DFT results

Within LDA, wurtzite AlN doped with 8.33% Gd on the cation sites ((0001)-oriented film at -2% biaxial strain, single Al44Gd4N48 special quasirandom structure, lowest unconstrained polarization-switching path found for 48 formula units) (remark: not checked against measurements) is found to have a ferroelectric switching energy barrier of 75.4 meV per formula unit.

wurtzite AlN doped with 33.3% Lu on the cation sites (fully relaxed, one Al32Lu16N48 SQS, uniform switching through the layered hexagonal (P6_3/mmc) structure) was studied in r2SCAN (remark: not checked against measurements), where its ferroelectric switching energy barrier equals 177.6 meV per formula unit, its energy of the switched state referenced to the as-built state, dopants staying on the same sites equals 2.0 meV per formula unit and its half of the polarisation reversal 2P_s along the c-axis equals 109.3 μC/cm².

In- and Nb-codoped o-HfO2 (Pca2₁), In at 3.12% and Nb at 3.12% of the cation sublattice (fully relaxed at zero stress, one Hf30InNbO64 special quasirandom structure, uniform switching path that exchanges the polar and spacer layers) was studied in PBEsol (remark: not checked against measurements), where its ferroelectric switching energy barrier equals 80.1 meV per formula unit, its energy of the switched state referenced to the as-built state, dopants staying on the same sites equals -0.1 meV per formula unit and its half of the polarisation reversal 2P_s along the c-axis equals 54.3 μC/cm².

polar orthorhombic (Pca21) HfO2 with V on 3.12% of the cation sites and N on 1.56% of the anion sites (σ = 0, Hf31VO63N SQS (one configuration), lowest path found for P reversal of 32 f.u., no constraint on the path) was studied in r2SCAN (remark: not checked against measurements), where its ferroelectric switching energy barrier equals 66.1 meV per formula unit.

Within PBEsol, wurtzite AlN with 33.3% Zn and 16.7% Ta on the cation sublattice (σ = 0, Al24Zn16Ta8N48 SQS (one configuration), lowest path found for P reversal of 48 f.u., no constraint on the path) (remark: not checked against measurements) is found to have a ferroelectric switching energy barrier of 44.7 meV per formula unit.

Within r2SCAN+rVV10, wurtzite Al0.67Sc0.33N doped with 12.5% In on the cation sites (fully relaxed, one Al26Sc16In6N48 SQS, uniform switching through the layered hexagonal (P6_3/mmc) structure) (remark: not checked against measurements) is found to have a ferroelectric switching energy barrier of 110.3 meV per formula unit, an energy of the switched state referenced to the as-built state, dopants staying on the same sites of 6.6 meV per formula unit and a half of the polarisation reversal 2P_s along the c-axis of 108.9 μC/cm².

Within r2SCAN+rVV10, polar orthorhombic (Pca21) Hf0.5Zr0.5O2 with Al on 6.25% of the cation sites and compensating vacancies on 1.56% of the O sites ((111) film at 0% biaxial strain, one quasi-random Hf15Zr15Al2O63 cell, uniform polarization reversal with oxygen crossing the cation planes, through Pbcm) (remark: not checked against measurements) is found to have a ferroelectric switching energy barrier of 144.8 meV per formula unit, an energy of the switched state referenced to the as-built state, dopants staying on the same sites of 12.6 meV per formula unit, a half of the polarisation reversal 2P_s along the c-axis of 72.8 μC/cm² and an out-of-plane P_s of 42.5 μC/cm².

Within r2SCAN+rVV10, wurtzite AlN with Mg on 25% of the cation sites and Ti on 25% of the cation sites (stress-free, one quasi-random Al24Mg12Ti12N48 cell, uniform polarization reversal through the layered hexagonal structure) (remark: not checked against measurements; probably an upper bound) is found to have a ferroelectric switching energy barrier of 42.4 meV per formula unit.

wurtzite AlN with 16.7% Mg and 8.33% Ta on the cation sublattice (+1% biaxially strained (0001) film, disorder represented by a single Al36Mg8Ta4N48 SQS, concerted polarization flip through the flat-layered hexagonal structure) was studied in HSE06 on r2SCAN+rVV10 geometries (remark: not checked against measurements), where its ferroelectric switching energy barrier equals 248.4 meV per formula unit.

ZrO2:Sc (Pca2₁, 6.25% cation-site substitution, 1.56% of O sites vacant for charge balance) ((001)-oriented film at +3% biaxial strain, single Zr30Sc2O63 special quasirandom structure, lowest unconstrained polarization-switching path found for 32 formula units) was studied in LDA (remark: not checked against measurements; the path passes a structure below both polar states; its saddle is one of uniform reversal), where its ferroelectric switching energy barrier equals 11.2 meV per formula unit.

polar orthorhombic (Pca21) HfO2 with Si on 6.25% of the cation sites (stress-free, one quasi-random Hf30Si2O64 cell, lowest unconstrained path found for polarization reversal in 32 formula units) was studied in r2SCAN (remark: not checked against measurements; the path passes a structure below both polar states), where its ferroelectric switching energy barrier equals 14.2 meV per formula unit.

ZrO2:Ca (Pca2₁, 3.12% cation-site substitution, 1.56% of O sites vacant for charge balance) (+1% biaxially strained (001) film, disorder represented by a single Zr31CaO63 SQS, concerted polarization flip, polar and spacer layers exchanging roles) was studied in HSE06 on r2SCAN+rVV10 geometries (remark: not checked against measurements), where its ferroelectric switching energy barrier equals 32.4 meV per formula unit.

Within LDA, polar orthorhombic (Pca21) HfO2 with Y on 12.5% of the cation sites and F on 6.25% of the anion sites (cell relaxed to zero stress, single Hf28Y4O60F4 SQS, all units switched together via the tetragonal structure) (remark: not checked against measurements) is found to have a ferroelectric switching energy barrier of 75.0 meV per formula unit, an energy of the switched state referenced to the as-built state, dopants staying on the same sites of 28.3 meV per formula unit and a half of the polarisation reversal 2P_s along the c-axis of 50.2 μC/cm².

Within r2SCAN, aluminum- and gallium-doped Pca2_1 ZrO2 with the two dopants on 3.12% and 3.12% of the cation sites respectively and 1.56% of the O sites vacant for charge compensation (σ = 0, Zr30AlGaO63 SQS (one configuration), lowest path found for P reversal of 32 f.u., no constraint on the path) (remark: not checked against measurements) is found to have a ferroelectric switching energy barrier of 23.0 meV per formula unit.

ZrO2:Mn (Pca2₁, 6.25% cation-site substitution, 3.12% of O sites vacant for charge balance) (stress-free, single Zr30Mn2O62 special quasirandom structure, collective polarization reversal through the Pbcm intermediate with oxygen crossing the cation planes) was studied in r2SCAN (remark: not checked against measurements), where its ferroelectric switching energy barrier equals 131.2 meV per formula unit, its energy of the switched state referenced to the as-built state, dopants staying on the same sites equals 0.1 meV per formula unit and its half of the polarisation reversal 2P_s along the c-axis equals 65.1 μC/cm².

Within RPA@r2SCAN on r2SCAN+rVV10 geometries, polar orthorhombic (Pca21) HfO2 (stress-free, uniform polarization reversal with the polar and spacer layers swapping roles) (remark: not checked against measurements; another path to the same state is lower) is found to have a ferroelectric switching energy barrier of 98.0 meV per formula unit.

Within PBEsol, Lu- and Ta-codoped o-ZrO2 (Pca2₁), Lu at 6.25% and Ta at 6.25% of the cation sublattice (σ = 0, Zr28Lu2Ta2O64 SQS (one configuration), lowest path found for P reversal of 32 f.u., no constraint on the path) (remark: not checked against measurements; its saddle is one of uniform reversal) is found to have a ferroelectric switching energy barrier of 36.5 meV per formula unit.

polar orthorhombic (Pca21) HfO2 with Mg on 3.12% of the cation sites and compensating vacancies on 1.56% of the O sites ((001) film at -1% biaxial strain, one quasi-random Hf31MgO63 cell, uniform polarization reversal with the polar and spacer layers swapping roles) was studied in r2SCAN+rVV10 (remark: not checked against measurements), where its ferroelectric switching energy barrier equals 79.9 meV per formula unit, its energy of the switched state referenced to the as-built state, dopants staying on the same sites equals 21.0 meV per formula unit and its half of the polarisation reversal 2P_s along the c-axis equals 54.1 μC/cm².

Within HSE06 on r2SCAN+rVV10 geometries, C-doped polar orthorhombic ZrO2 (Pca2₁) with C on 3.12% of cation sites (stress-free, single Zr31CO64 special quasirandom structure, collective polarization reversal through the Pbcm intermediate with oxygen crossing the cation planes) (remark: not checked against measurements) is found to have a ferroelectric switching energy barrier of 222.9 meV per formula unit.

Within r2SCAN, Sc- and Ta-codoped o-ZrO2 (Pca2₁), Sc at 6.25% and Ta at 6.25% of the cation sublattice (σ = 0, Zr28Sc2Ta2O64 SQS (one configuration), lowest path found for P reversal of 32 f.u., no constraint on the path) (remark: not checked against measurements) is found to have a ferroelectric switching energy barrier of 40.0 meV per formula unit.

polar orthorhombic (Pca21) Hf0.5Zr0.5O2 with Ge on 6.25% of the cation sites ((111) film at -1% biaxial strain, one quasi-random Hf15Zr15Ge2O64 cell, uniform polarization reversal through the tetragonal structure) was studied in LDA (remark: not checked against measurements; the tetragonal structure is distorted), where its ferroelectric switching energy barrier equals 30.3 meV per formula unit, its energy of the switched state referenced to the as-built state, dopants staying on the same sites equals 3.7 meV per formula unit and its half of the polarisation reversal 2P_s along the c-axis equals 51.1 μC/cm².

Hf0.5Zr0.5O2:Gd (Pca2₁, 6.25% cation-site substitution, 1.56% of O sites vacant for charge balance) (-1% biaxially strained (111) film, disorder represented by a single Hf15Zr15Gd2O63 SQS, concerted polarization flip, polar and spacer layers exchanging roles) was studied in LDA (remark: not checked against measurements), where its ferroelectric switching energy barrier equals 42.8 meV per formula unit, its energy of the switched state referenced to the as-built state, dopants staying on the same sites equals 21.2 meV per formula unit and its half of the polarisation reversal 2P_s along the c-axis equals 52.7 μC/cm².

Y- and Nb-codoped o-HfO2 (Pca2₁), Y at 12.5% and Nb at 12.5% of the cation sublattice (σ = 0, Hf24Y4Nb4O64 SQS (one configuration), lowest path found for P reversal of 32 f.u., no constraint on the path) was studied in HSE06 on r2SCAN+rVV10 geometries (remark: not checked against measurements), where its ferroelectric switching energy barrier equals 26.5 meV per formula unit.

HfO2 in the polar orthorhombic phase (space group Pca2_1, No. 29) with uncompensated V_O on 4.69% of O sites (σ = 0, Hf32O61 cell, uniform +P → tetragonal → −P switching) was studied in HSE06 on r2SCAN+rVV10 geometries (remark: not checked against measurements), where its ferroelectric switching energy barrier equals 72.3 meV per formula unit.